Computed values

zinc-blende GaSb (F-43m), I on Sb's site
functional: r²SCAN+rVV10
nearest-neighbour distance dNN of I (neighbour: Ga), charge 0: 2.74 Å
iodine displacement from the lattice site in the 0 charge state: 0.98 Å